Computed values

formula & system & theory & remark & result \\
\hline
a-SiO2 & one NH3 molecule, bottleneck of one cell, ring = 9 Si + 9 O, d(bottleneck center–nearest atom) = 1.99 Å in the unperturbed host, guest–host d_min = 2.14 Å for H···O & transition-state theory on r2SCAN+rVV10 & not checked against measurements; a learned potential made the glass; a lower path may be missing; uncertain by an order of magnitude or more; a real film may be far more permeable & log_10 of the 200 °C dilute-gas permeability through that cell, expressed in mol s⁻¹ m⁻¹ Pa⁻¹ -18.4; log_10 of the 400 °C dilute-gas permeability through that cell, expressed in mol s⁻¹ m⁻¹ Pa⁻¹ -17.5; log_10 of the 900 °C dilute-gas permeability through that cell, expressed in mol s⁻¹ m⁻¹ Pa⁻¹ -16.5 \\
a-Al2SiO5 & one H2O molecule & transition-state theory on PBE0-D3(BJ) on r2SCAN+rVV10 geometries & not checked against measurements; a learned potential made the glass; may hold only below about 10^-7 Pa; for the intact gas, which may also react with the glass; uncertain by an order of magnitude or more; a real film may be far more permeable; in some cells a lower path may be missing, or one of the path's saddles is unconfirmed, so the barrier may be too low & log10 of the permeation coefficient in mol/(m·s·Pa) (low-pressure limit, 25 °C, median of 5 cells) -32.7 \\
amorphous hydrogenated silicon carbonitride (a-SiCN:H) containing 21 at.% hydrogen (Si46N32C26H28 model) & one Kr atom & transition-state theory on r2SCAN on r2SCAN+rVV10 geometries & not checked against measurements; the glass is a bond-switching model; uncertain by an order of magnitude or more; a real film may be far more permeable & log10 of the permeation coefficient in mol/(m·s·Pa) (low-pressure limit, 25 °C, median of 5 cells) -78.8; log10 of the permeation coefficient in mol/(m·s·Pa) (low-pressure limit, 200 °C, median of 5 cells) -55.1; log10 of the permeation coefficient in mol/(m·s·Pa) (low-pressure limit, 400 °C, median of 5 cells) -43.0 \\
organosilicate glass (SiCOH) with CH2 as a quarter of its bridges (modelled as Si32C16O48H32) & one NH3 molecule, at one cell's bottleneck, centred 1.92 Å from the nearest atom of the undisturbed glass, closest contact H to H 1.93 Å & transition-state theory on r2SCAN+rVV10 & not checked against measurements; the glass is a bond-switching model; a lower path may be missing; the top is approximate, as no saddle converged; uncertain by an order of magnitude or more; a real film may be far more permeable & log_10 of the 200 °C dilute-gas permeability through that cell, expressed in mol s⁻¹ m⁻¹ Pa⁻¹ -23.9; log_10 of the 400 °C dilute-gas permeability through that cell, expressed in mol s⁻¹ m⁻¹ Pa⁻¹ -21.5 \\
amorphous SiO2 with one OH group to six Si (modelled as Si36O75H6) & one Ar atom, at one cell's bottleneck, in a ring of 7 Si and 7 O atoms, centred 2.17 Å from the nearest atom of the undisturbed glass, closest contact Ar to O 2.69 Å & transition-state theory on r2SCAN+rVV10 & not checked against measurements; the glass is a bond-switching model; uncertain by an order of magnitude or more; a real film may be far more permeable & log_10 of the 25 °C dilute-gas permeability through that cell, expressed in mol s⁻¹ m⁻¹ Pa⁻¹ -29.5; log_10 of the 200 °C dilute-gas permeability through that cell, expressed in mol s⁻¹ m⁻¹ Pa⁻¹ -23.8; log_10 of the 400 °C dilute-gas permeability through that cell, expressed in mol s⁻¹ m⁻¹ Pa⁻¹ -20.9 \\
amorphous Si4O5N2 & one triplet O2 molecule, at one cell's bottleneck, in a ring of 6 Si, 1 N and 5 O atoms, centred 2.01 Å from the nearest atom of the undisturbed glass, closest contact O to O 2.48 Å & transition-state theory on r2SCAN+rVV10 & not checked against measurements; a learned potential made the glass; the search can miss sites where the gas takes an electron or reacts; uncertain by an order of magnitude or more; a real film may be far more permeable & log_10 of the 25 °C dilute-gas permeability through that cell, expressed in mol s⁻¹ m⁻¹ Pa⁻¹ -36.6; log_10 of the 200 °C dilute-gas permeability through that cell, expressed in mol s⁻¹ m⁻¹ Pa⁻¹ -28.7; log_10 of the 400 °C dilute-gas permeability through that cell, expressed in mol s⁻¹ m⁻¹ Pa⁻¹ -24.7; log_10 of the 900 °C dilute-gas permeability through that cell, expressed in mol s⁻¹ m⁻¹ Pa⁻¹ -20.4 \\
hydrogenated amorphous carbon (a-C:H) with 36% H (modelled as C96H54) & one CH4 molecule, at one cell's bottleneck, in a ring of 28 C atoms, centred 1.35 Å from the nearest atom of the undisturbed glass, closest contact H to H 1.75 Å & transition-state theory on r2SCAN+rVV10 & not checked against measurements; the glass is a bond-switching model; uncertain by an order of magnitude or more; a real film may be far more permeable & log_10 of the 25 °C dilute-gas permeability through that cell, expressed in mol s⁻¹ m⁻¹ Pa⁻¹ -58.3; log_10 of the 200 °C dilute-gas permeability through that cell, expressed in mol s⁻¹ m⁻¹ Pa⁻¹ -42.4; log_10 of the 400 °C dilute-gas permeability through that cell, expressed in mol s⁻¹ m⁻¹ Pa⁻¹ -34.3 \\
Si28B6P4O75 model of BPSG with three B and two P for every 14 Si & one HF molecule, in the ring of 6 Si, 1 B and 7 O forming one cell's limiting constriction, whose centre lies 1.99 Å from the nearest atom of the undistorted network, shortest contact 1.60 Å for H···O & transition-state theory on r2SCAN+rVV10 & not checked against measurements; the glass is a bond-switching model; for the intact gas, which may also react with the glass; uncertain by an order of magnitude or more; a real film may be far more permeable & log_10 of the 200 °C dilute-gas permeability through that cell, expressed in mol s⁻¹ m⁻¹ Pa⁻¹ -18.3; log_10 of the 400 °C dilute-gas permeability through that cell, expressed in mol s⁻¹ m⁻¹ Pa⁻¹ -17.4; log_10 of the 900 °C dilute-gas permeability through that cell, expressed in mol s⁻¹ m⁻¹ Pa⁻¹ -16.4 \\
amorphous hydrogenated silicon carbonitride (a-SiCN:H) containing 39 at.% hydrogen (Si36N22C28H54 model) & one NH3 molecule, at the bottleneck of one cell, ring of 13 Si, 10 C and 3 N atoms, centered 1.84 Å from the nearest atom of the unperturbed glass, shortest contact H–H 2.01 Å & transition-state theory on r2SCAN+rVV10 & not checked against measurements; the glass is a bond-switching model; may hold only below about 10^4 Pa; uncertain by an order of magnitude or more; a real film may be far more permeable & log_10 of the 25 °C dilute-gas permeability through that cell, expressed in mol s⁻¹ m⁻¹ Pa⁻¹ -22.7 \\
amorphous Si2N2O & one triplet O2 molecule, at one cell's bottleneck, in a ring of 5 Si, 4 N and 1 O atoms, centred 1.9 Å from the nearest atom of the undisturbed glass, closest contact O to O 2.20 Å & transition-state theory on r2SCAN+rVV10 & not checked against measurements; a learned potential made the glass; the search can miss sites where the gas takes an electron or reacts; for the intact gas, which may also react with the glass; the gas is partly an ion, which semilocal DFT favours; uncertain by an order of magnitude or more; a real film may be far more permeable & log_10 of the 25 °C dilute-gas permeability through that cell, expressed in mol s⁻¹ m⁻¹ Pa⁻¹ -78.1; log_10 of the 200 °C dilute-gas permeability through that cell, expressed in mol s⁻¹ m⁻¹ Pa⁻¹ -55.1; log_10 of the 400 °C dilute-gas permeability through that cell, expressed in mol s⁻¹ m⁻¹ Pa⁻¹ -43.4; log_10 of the 900 °C dilute-gas permeability through that cell, expressed in mol s⁻¹ m⁻¹ Pa⁻¹ -31.5 \\
phosphosilicate glass (P/Si molar ratio 0.125, simulated as Si32P4O74) & one He atom, in the ring of 12 Si, 1 P and 13 O forming one cell's limiting constriction, whose centre lies 2.22 Å from the nearest atom of the undistorted network, shortest contact 2.33 Å for He···O & transition-state theory on r2SCAN+rVV10 & not checked against measurements; the glass is a bond-switching model; uncertain by an order of magnitude or more; a real film may be far more permeable & log_10 of the 25 °C dilute-gas permeability through that cell, expressed in mol s⁻¹ m⁻¹ Pa⁻¹ -16.9; log_10 of the 200 °C dilute-gas permeability through that cell, expressed in mol s⁻¹ m⁻¹ Pa⁻¹ -15.5; log_10 of the 400 °C dilute-gas permeability through that cell, expressed in mol s⁻¹ m⁻¹ Pa⁻¹ -14.8; log_10 of the 900 °C dilute-gas permeability through that cell, expressed in mol s⁻¹ m⁻¹ Pa⁻¹ -14.0 \\
fluorosilicate glass (SiOF) with 7% F (modelled as Si36F8O68) & one Ar atom, at one cell's bottleneck, in a ring of 11 Si and 11 O atoms, centred 2.1 Å from the nearest atom of the undisturbed glass, closest contact Ar to O 2.78 Å & transition-state theory on r2SCAN+rVV10 & not checked against measurements; the glass is a bond-switching model; uncertain by an order of magnitude or more; a real film may be far more permeable & log_10 of the 200 °C dilute-gas permeability through that cell, expressed in mol s⁻¹ m⁻¹ Pa⁻¹ -21.0; log_10 of the 400 °C dilute-gas permeability through that cell, expressed in mol s⁻¹ m⁻¹ Pa⁻¹ -18.9; log_10 of the 900 °C dilute-gas permeability through that cell, expressed in mol s⁻¹ m⁻¹ Pa⁻¹ -16.7 \\